First-principles data

r²SCAN+rVV10 predicts that MeOH adsorbed on bare α-Al2O3(1-102) (not dissociated, surface concentration 0.82E14 cm-2) has an energy cost of deforming the surface to its adsorbed geometry of 0.40 eV, a deformation energy of the adsorbate of 0.13 eV, an interaction energy of adsorbate and substrate frozen in their adsorbed geometries of -2.33 eV, a non-local dispersion part of the adsorption energy of -0.21 eV, a change in vibrational zero-point energy (ZPE) due to adsorption of 0.07 eV and a largest harmonic wavenumber of the adsorbed species of 3137 cm⁻¹.